Simulation summary

When Cs2GeBr6 (space group Fm-3m) is calculated with OFR2 (remark: doubtful), the harmonic mean of the directional hole effective masses is 1.630 mₑ.

We ran optB88-vdW on the (101) surface plane of SnZr2 (space group I4/mcm) (film thickness 8.7 Å) and found that its N(E) within ~0.2 eV of E_F is 0.902 states/eV per atom.

When HgFr4P2 (space group C2/m) is calculated with GGA-PBEsol (remark: doubtful: it relaxed to a cell whose proportions differ from the given one's by over 8%), the V/N is 45 Å^3/atom.

We ran MS1 on Hf-site Ti (3-fold site) in Hf4SeS (space group P-6m2) (substituted fraction x = 1/16) and found that its substitutional energy is 0.2 eV.

We ran PET-OMAD-S (machine-learned potential) on the (0001) surface plane of NiMgO3 (space group R-3) (film thickness 4.5 Å) and found that its specific surface energy is 1.1 J/m².

We ran DFT-LDA on Ta-site Fe (3-fold site) in AlTa4C3 MAX phase (12.5% Fe substitution) and found that its N(E) within ~0.4 eV of E_F is 0.264 states/eV per atom.

We ran r2SCAN meta-GGA on a neutral Ga-site vacancy (3-fold site) in SnGa5Sr3Ba2 (space group P-6m2) (relative to the pure elements, supercell of 33 atoms) and found that its E_form is 1.5 eV.

When the (100) surface plane of AuMg2BaSi (space group I4mm) (film thickness 4.5 Å) is calculated with HSEsol (remark: doubtful: it includes the strain energy of another functional's geometry), the specific surface energy is 0.9 J/m².

We ran HISS on MgCo5Ga4 (space group P4/mmm) and found that its N(E) within ~0.2 eV of E_F is 0.164 states/eV per atom.

When Cs2AgAuCl6 (space group I4/mmm) is calculated with r2SCAN meta-GGA, the ΔE_f is -1.3 eV per atom.

We ran MACE-MPA-0 (machine-learned potential) on Nb4SeS7 (space group P3m1) (remark: doubtful: it includes the strain energy of another functional's geometry) and found that its enthalpy of mixing ΔH_mix from the P-3m1 end members NbSe2 and NbS2 is -4.227 meV per atom.

When the (010) surface plane of IrCaSr2 (space group Pnma) (film thickness 14.5 Å) is calculated with r2SCAN meta-GGA, the specific surface energy is 0.4 J/m².